DFT results

- ZnCu₂SiTe₂Se₂ [P1]: HSE06 alloy formation enthalpy from the P1 parent compounds Cu₂ZnSiTe₄ and Cu₂ZnSiSe₄ 13.84 meV/atom